Computed values

| Compound | Space group | System | Theory | Remark | Calculated band gap [eV] | measured |
|---|---|---|---|---|---|---|
| Au3 Cu4 Rh1 | I4/mmm | - | GGA-PBEsol | - | 0.00 | - |
| Pb1 Se1 Sn1 Te1 | Pmm2 | -1.5% [100] uniaxial strain, lateral dimensions fixed | HSE | - | 0.22 | - |
| Ag7 Pt3 | C2/m | +1.5% equibiaxial strain in (001), other strain components zero | r²SCAN | - | 0.00 | - |
| Al3 As6 Ga2 In1 | P3m1 | +1.6% [11-20] uniaxial strain, lateral dimensions fixed | r2SCAN+D3(BJ) | - | 0.88 | - |
| ordered HfS0.2Se0.8Te | P3m1 | - | HSE | - | 0.00 | - |
| ZrSi2 | Cmcm | -1% biaxial strain in the (010) plane | r²SCAN | - | 0.00 | unstrained ZrSi2 (Cmcm): band gap = 0 eV (metallic, no gap) |
| ZrTiVN3 | P3m1 | +0.8% biaxial strain in the (0001) plane | revTPSS | - | 0.00 | - |
| Cu1 Ga3 Y2 Zn4 | P-4m2 | - | r2SCAN+SOC | - | 0.00 | - |
| Li6UO6 | R-3m | +3% biaxial strain in the (0001) plane, other dimensions held | DSH | - | 6.48 | - |
| KNa2P | R3m | - | r²SCAN | - | 0.42 | - |
| NiNb | Pm-3m | - | HISS | - | 0.00 | - |
| Al1 O6 Ru1 Sr2 | Fm-3m | - | HSE | not the ground state | 1.82 | - |